Simulation summary

unsupported (110) nanosheet comprising 6 cationic layers of t-Hf0.5Zr0.5O2 (P42/nmc), orientation given in the axes of a 3.6 × 3.6 × 5.2 Å cell, Hf planes alternating with Zr planes, 2 HCl per surface, in-plane cell area 26 Å² by one-shot HSE06 on r²SCAN+rVV10 orbitals and geometries (remark: not checked against measurements; it may have no barrier to the lower form; only metastable) => surface energy (mean of both faces, relative to the crystal and free HCl at 0 K) 0.09 J/m2, energy relative to the bulk monoclinic (P21/c) phase and free HCl at 0 K 150.7 meV per cation, energy change from the bare film (per HCl taken up, negative if favorable) -1.409 eV
beta-Ga2O3 in C2/m, defect pair of a F atom occupying an O lattice site and a missing Ga atom, q = -1, S = 1/2, Ga site (4 O neighbors, d_avg = 1.84 Å) and O site (3 Ga neighbors, d_avg = 1.91 Å), near-Cs symmetry by PBEsol on HSE06 geometries => net spin on all the F atoms 0.00 electrons, net spin on all the Ga atoms -0.02 electrons, net spin on all the O atoms 1.02 electrons
rearranged form of α-cristobalite SiO2(101) with NH2, recoil ejection of O from the surface, single trajectory, O bonded to 2 Si atoms of the slab and 2.29 Å lower than the highest atom, given 12.33 eV of kinetic energy along the outward normal, 1.63 nm² supercell, T = 0 K by r²SCAN molecular dynamics => rise of the O (at 56.78 fs) 3.50 Å, rise of the O (at 70.28 fs) 4.02 Å, rise of the O (at 83.78 fs) 4.53 Å
bare Cu(111) versus hydroxylated hexagonal La2O3(0001), with 10.0 OH per nm², initial uptake of HfCl4 with no inhibitor, precursor pressure of 10 Pa by transition-state theory on r²SCAN+rVV10 (no better than guessing on published processes) (remark: this method missed its lab check on sticking probabilities; first steps on ideal surfaces, not a film's selectivity; the limits are for a further step that takes 1 s or no time; the slab has a lower form; this approach missed its lab check on selectivity; uptake on La2O3 may be too high) => lower limit of log10 of the uptake rate on Cu(111) over that on La2O3 (150 °C) -3.0, lower limit of log10 of the uptake rate on Cu(111) over that on La2O3 (250 °C) -5.5, lower limit of log10 of the uptake rate on Cu(111) over that on La2O3 (350 °C) -7.2, upper limit of log10 of the uptake rate on Cu(111) over that on La2O3 (150 °C) 0.0, upper limit of log10 of the uptake rate on Cu(111) over that on La2O3 (250 °C) 0.0, upper limit of log10 of the uptake rate on Cu(111) over that on La2O3 (350 °C) 0.0
oxygen interstitial in low-density a-InGaZnO4 with a density of 5.53 g cm⁻³, at a site where it rests at charge 0 as a peroxide ion, with O bonded to Zn at 1.89 Å, In at 2.10 Å, and O bonded to Ga at 1.88 Å, Zn at 2.13 Å, Fermi level at the conduction band minimum, against ½O2 by r²SCAN (remark: a learned potential made the glass; not checked against measurements, and a related check on crystals missed; one site in one model) => formation energy (charge 0) 1.00 eV
bare, unpassivated (100) TiN, F atom (bonded to Mo; 3.9 Å above the adsorbate-free surface's top heavy atom) of intact adsorbed MoF6, coverage 0.86 × 10¹⁴ cm⁻² by r²SCAN ΔSCF on r²SCAN+rVV10 geometries (remark: its lab check passed, but had no case like this) => core-level F 1s binding energy (from the Fermi level, calibrated to one measured line) 682.74 eV
Ge(100)-(2×1), with one OH and one H on each dimer, and every OH on the same side of the row, band of the O-H stretch of OH bonded to Ge (2 modes per cell) at the reacting site before the step O-H* + Hf(NMe2)4 → O-Hf(NMe2)3* + HNMe2, 1.3 nm² cell by r²SCAN+rVV10 => harmonic wavenumber of the band's lowest mode 3755 cm-1, harmonic wavenumber of the band's highest mode 3762 cm-1
AlN, Si atom occupying a N lattice site, q = -1, defect density 1×10²⁰ cm⁻³, without phonon-carrier scattering, orientational average by PBEsol (partly with r²SCAN force constants) + T-matrix and Boltzmann transport (remark: the same calculation in r2SCAN missed its lab check on dopants that give free carriers; the defect's scattering is probably a little low; the change in the bonds probably reaches beyond the atoms calculated) => lattice thermal conductivity at 300 K (free paths limited by boundaries to 20 nm) 25.5 W/(m K), lattice thermal conductivity at 300 K (free paths limited by boundaries to 100 nm) 49.0 W/(m K), lattice thermal conductivity at 300 K (free paths limited by boundaries to 1000 nm) 78.1 W/(m K)
dissociation of gaseous BCl into B and Cl atoms by ωB97M-V//ωB97X-D3(BJ) (remark: not checked against measurements) => bond dissociation energy at 0 K 5.34 eV
SrPtGe3 in I4mm, r2SCAN-relaxed structure by r²SCAN with spin–orbit coupling + Boltzmann transport with a constant mean free path (remark: not checked against measurements) => transverse orbital magnetoresistance Δρ/ρ (averaged over three axes, with field times mean free path at 100 T nm) 1.5 %, transverse orbital magnetoresistance Δρ/ρ (averaged over three axes, with field times mean free path at 1000 T nm) 38 %, longitudinal orbital magnetoresistance Δρ/ρ (averaged over three axes, with field times mean free path at 100 T nm) 0.69 %, longitudinal orbital magnetoresistance Δρ/ρ (averaged over three axes, with field times mean free path at 1000 T nm) 13 %
a-In–Ga–Zn–O with cation ratio In:Ga:Zn = 10:1:1, O atom (of those within 4 Å) whose 1s level changes most at an O vacancy holding one H (charge -1; with two electrons trapped on metals) by HSE06 ΔSCF on r²SCAN geometries (remark: not checked against measurements; a learned potential made the glass; most sites may ionize in a larger cell; some sites include a lasting rearrangement of the glass; most sites are probably less stable than at charge +1) => scatter (1σ) of the core-level O 1s binding-energy shift (over 9 sites) 0.36 eV
the aqueous half-reaction [MoCl(OH)3(H2O)2] + e⁻ ⇌ [MoCl(OH)3(H2O)2]⁻ by ωB97M-V/C-PCM//B3LYP-D4 with no outer waters and a literature proton hydration energy (remark: the same calculation in ωB97M-V/SMD missed its lab check; a structure keeps a stray imaginary mode) => standard reduction potential vs SHE -0.85 V